Simulation summary

* BaLaCuTe3 (P21/m): r2SCAN+rVV10 La quadrupolar coupling magnitude 8.56 MHz, highest-frequency La NQR line 1.81 MHz, copper electric field gradient (Vzz) 1.14 ×10²¹ V/m², η of the EFG at Cu 0.25, Cu quadrupolar coupling magnitude 6.04 MHz, highest-frequency Cu NQR line 3.05 MHz
* BaPd₄Si₄ (I4/m): r2SCAN meta-GGA Pd quadrupolar coupling magnitude 119 MHz, highest-frequency Pd NQR line 35.5 MHz, silicon electric field gradient (Vzz) -1.86 ×10²¹ V/m², η of the EFG at Si 0.96
* LaMnPt2 (R-3m): r2SCAN meta-GGA Mn quadrupolar coupling magnitude 54.4 MHz, highest-frequency Mn NQR line 16.3 MHz
* LaNiSb (I41md): r2SCAN meta-GGA Ni quadrupolar coupling magnitude 26.3 MHz, highest-frequency Ni NQR line 13.2 MHz, antimony electric field gradient (Vzz) -2.04 ×10²¹ V/m², η of the EFG at Sb 0.47, Sb quadrupolar coupling magnitude 26.8 MHz, highest-frequency Sb NQR line 7.74 MHz
* Ni₅Ga₂Al (I4/mmm): r2SCAN meta-GGA Al quadrupolar coupling magnitude 0.746 MHz, highest-frequency Al NQR line 0.224 MHz
* In₂CrTe₄ (P3̄m1): r2SCAN+rVV10 Cr quadrupolar coupling magnitude 1.02 MHz, highest-frequency Cr NQR line 0.511 MHz
* MgPd₆Al₈ (R3̄): r2SCAN meta-GGA Pd quadrupolar coupling magnitude 51.5 MHz, highest-frequency Pd NQR line 15.4 MHz
* Ta₂VMn₃ (P6₃/mmc): r2SCAN meta-GGA V quadrupolar coupling magnitude 3.16 MHz, highest-frequency V NQR line 0.674 MHz, manganese electric field gradient (Vzz) 1.62 ×10²¹ V/m², η of the EFG at Mn 0.25, Mn quadrupolar coupling magnitude 12.9 MHz, highest-frequency Mn NQR line 3.82 MHz